DFT results

r2SCAN+rVV10 predicts that the reaction [C2H3O2]* + Hf(NEtMe)4 → NEtMe* + [C2H3O2]Hf(NEtMe)3 (Hf(NEtMe)4 = tetrakis(ethylmethylamido)hafnium) at a full inhibitor layer of acetic acid (bound by AcOH + OH* → C2H3O2* + H2O; 3.4 per nm²) on amorphous SiO2 with 4.1 OH per 100 Å² of surface (surface cell area 1.45 nm²) (remark: an unconfirmed saddle; one patch of a glass that a learned potential made; the slab has a lower form) has a reacting Hf-O distance at the transition state of 3.21 Å, a reacting N-Si distance at the transition state of 1.81 Å, a reacting Hf-N distance at the transition state of 2.67 Å and a reacting O-Si distance at the transition state of 2.19 Å.

r2SCAN+rVV10 predicts that the reaction [C5H9O2]* + HfCl4 → Cl* + [C5H9O2]HfCl3* at a full inhibitor layer of pivalic acid (bound by tBuCOOH → C5H9O2* + ½ H2; 3.8 per nm²) on bare Ru(0001) (1.57 nm² cell) has a reacting Hf-O distance at the transition state of 1.98 Å, a reacting Hf-Cl distance at the transition state of 3.00 Å and a reacting Cl-Ru distance at the transition state of 2.71 Å.

r2SCAN+rVV10 predicts that the reaction [C2F3O2]* + Hf(NMe2)4 → NMe2* + [C2F3O2]Hf(NMe2)3 (Hf(NMe2)4 = tetrakis(dimethylamido)hafnium) at a full inhibitor layer of CF3COOH (bound by CF3COOH + NH2* → C2O2F3* + NH3; 3.4 per nm²), less one molecule per cell, on amorphous Si3N4 with 4.3 NH2 and 4.3 NH per nm² (1.16 nm² cell) (remark: an unconfirmed saddle; one patch of a glass that a learned potential made; the slab has a lower form) has a reacting Hf-O distance at the transition state of 3.62 Å, a reacting N-Si distance at the transition state of 2.71 Å, a reacting Hf-N distance at the transition state of 2.19 Å and a reacting O-Si distance at the transition state of 1.77 Å.

r2SCAN+rVV10 predicts that the reaction [C5H7O2]* + HfCp2Cl2 → Cl* + [C5H7O2]Hf(C5H5)2Cl* (HfCp2Cl2 = dichlorobis(cyclopentadienyl)hafnium) at a full inhibitor layer of acetylacetone (enol) (bound by Hacac → C5H7O2* + ½ H2; 2.7 per nm²) on clean Cu(111) surface (surface cell area 1.48 nm²) (remark: an unconfirmed saddle) has a reacting Hf-O distance at the transition state of 2.89 Å, a reacting Hf-Cl distance at the transition state of 2.44 Å and a reacting Cl-Cu distance at the transition state of 2.79 Å.